Computed values

According to r²SCAN+rVV10, Bi₂Ag₂Ba in P4/nmm, #129 has an ε_2 at 3 eV excluding the intraband (Drude) term of 15 and an ε_2 at 5 eV excluding the intraband (Drude) term of 6.2.
At the r²SCAN level, GaTa₄Si in P4/mcc, #124 shows an ε_2 at 0.5 eV excluding the intraband (Drude) term of 51, an ε_2 at 0.75 eV excluding the intraband (Drude) term of 29, an ε_2 at 1 eV excluding the intraband (Drude) term of 22, an ε_2 at 1.25 eV excluding the intraband (Drude) term of 23, an ε_2 at 1.5 eV excluding the intraband (Drude) term of 25 and an ε_2 at 2 eV excluding the intraband (Drude) term of 24.
At the r²SCAN level, PdNiAs₄ in P2₁/c, #14 shows an ε_2 at 3 eV excluding the intraband (Drude) term of 26 and an ε_2 at 5 eV excluding the intraband (Drude) term of 8.4.
According to r²SCAN, Al₉NiMg in P6₃/mmc, #194 has an ε_2 at 3 eV excluding the intraband (Drude) term of 17 and an ε_2 at 5 eV excluding the intraband (Drude) term of 3.2.
According to r²SCAN, Ga₂CuNiY in I4̄m2, #119 has an ε_2 at 3 eV excluding the intraband (Drude) term of 7.2 and an ε_2 at 5 eV excluding the intraband (Drude) term of 10.
According to r²SCAN, In₃Au₃Cu₂Pd in P6̄2m, #189 has an ε_2 at 3 eV excluding the intraband (Drude) term of 10 and an ε_2 at 5 eV excluding the intraband (Drude) term of 5.2.
According to r²SCAN, AuPtPd₂Mg₄ in R3̄m, #166 has an ε_2 at 3 eV excluding the intraband (Drude) term of 6.8 and an ε_2 at 5 eV excluding the intraband (Drude) term of 3.3.
At the r²SCAN level, In₄YCa in Pmmm, #47 shows an ε_2 at 3 eV excluding the intraband (Drude) term of 13 and an ε_2 at 5 eV excluding the intraband (Drude) term of 4.9.
According to r²SCAN, Sc6IrGe2 in P-62m has an ε_2 at 3 eV excluding the intraband (Drude) term of 11 and an ε_2 at 5 eV excluding the intraband (Drude) term of 8.3.
According to r²SCAN, MgHfRhPd in F-43m has an ε_2 at 0.5 eV excluding the intraband (Drude) term of 104, an ε_2 at 0.75 eV excluding the intraband (Drude) term of 49, an ε_2 at 1 eV excluding the intraband (Drude) term of 17, an ε_2 at 1.25 eV excluding the intraband (Drude) term of 10, an ε_2 at 1.5 eV excluding the intraband (Drude) term of 10 and an ε_2 at 2 eV excluding the intraband (Drude) term of 6.4.
According to r²SCAN, SnIn₃Rh₃ in R3̄m, #166 has an ε_2 at 3 eV excluding the intraband (Drude) term of 6.2 and an ε_2 at 5 eV excluding the intraband (Drude) term of 11.
According to r²SCAN, PtSi2 in Cmce has an ε_2 at 0.5 eV excluding the intraband (Drude) term of 42, an ε_2 at 0.75 eV excluding the intraband (Drude) term of 38, an ε_2 at 1 eV excluding the intraband (Drude) term of 27, an ε_2 at 1.25 eV excluding the intraband (Drude) term of 18, an ε_2 at 1.5 eV excluding the intraband (Drude) term of 18 and an ε_2 at 2 eV excluding the intraband (Drude) term of 14.
According to r²SCAN, Zn₂RhGe₂ in C2/m, #12 has an ε_2 at 0.5 eV excluding the intraband (Drude) term of 49, an ε_2 at 0.75 eV excluding the intraband (Drude) term of 44, an ε_2 at 1 eV excluding the intraband (Drude) term of 49, an ε_2 at 1.25 eV excluding the intraband (Drude) term of 42, an ε_2 at 1.5 eV excluding the intraband (Drude) term of 34 and an ε_2 at 2 eV excluding the intraband (Drude) term of 26.
At the r²SCAN level, Al₃PtNi₂ in P3̄m1, #164 shows an ε_2 at 3 eV excluding the intraband (Drude) term of 12 and an ε_2 at 5 eV excluding the intraband (Drude) term of 8.2.
According to r²SCAN, CrMo₄V₈ in C2/m, #12 has an ε_2 at 3 eV excluding the intraband (Drude) term of 23 and an ε_2 at 5 eV excluding the intraband (Drude) term of 13.
At the r²SCAN level, Sc2NiAu in P4/mmm shows an ε_2 at 3 eV excluding the intraband (Drude) term of 8.4 and an ε_2 at 5 eV excluding the intraband (Drude) term of 10.
At the r²SCAN level, CuScGe in P6̄2m, #189 shows an ε_2 at 3 eV excluding the intraband (Drude) term of 17 and an ε_2 at 5 eV excluding the intraband (Drude) term of 11.
According to r²SCAN, RhV₆As in Pm3̄, #200 has an ε_2 at 0.5 eV excluding the intraband (Drude) term of 79, an ε_2 at 0.75 eV excluding the intraband (Drude) term of 55, an ε_2 at 1 eV excluding the intraband (Drude) term of 57, an ε_2 at 1.25 eV excluding the intraband (Drude) term of 59, an ε_2 at 1.5 eV excluding the intraband (Drude) term of 62 and an ε_2 at 2 eV excluding the intraband (Drude) term of 34.
At the r²SCAN+rVV10 level, HgRbSb in P6₃/mmc, #194 shows an ε_2 at 3 eV excluding the intraband (Drude) term of 12 and an ε_2 at 5 eV excluding the intraband (Drude) term of 3.0.
At the r²SCAN level, Sc10RuAl3 in P63/mmc shows an ε_2 at 0.5 eV excluding the intraband (Drude) term of 65, an ε_2 at 0.75 eV excluding the intraband (Drude) term of 47, an ε_2 at 1 eV excluding the intraband (Drude) term of 39, an ε_2 at 1.25 eV excluding the intraband (Drude) term of 30, an ε_2 at 1.5 eV excluding the intraband (Drude) term of 27 and an ε_2 at 2 eV excluding the intraband (Drude) term of 21.
At the r²SCAN+rVV10 level, Bi₂Y₂Ba₂S in I4/mmm, #139 shows an ε_2 at 3 eV excluding the intraband (Drude) term of 9.0 and an ε_2 at 5 eV excluding the intraband (Drude) term of 7.2.
At the r²SCAN level, Ni₅YGe₂ in Immm, #71 shows an ε_2 at 3 eV excluding the intraband (Drude) term of 8.8 and an ε_2 at 5 eV excluding the intraband (Drude) term of 6.8.
At the r²SCAN level, AlW₃Ta₄ in Pmmm, #47 shows an ε_2 at 3 eV excluding the intraband (Drude) term of 19 and an ε_2 at 5 eV excluding the intraband (Drude) term of 17.
According to r²SCAN, In₅Rh₆Ta in Cmmm, #65 has an ε_2 at 0.5 eV excluding the intraband (Drude) term of 28, an ε_2 at 0.75 eV excluding the intraband (Drude) term of 17, an ε_2 at 1 eV excluding the intraband (Drude) term of 23, an ε_2 at 1.25 eV excluding the intraband (Drude) term of 29, an ε_2 at 1.5 eV excluding the intraband (Drude) term of 22 and an ε_2 at 2 eV excluding the intraband (Drude) term of 20.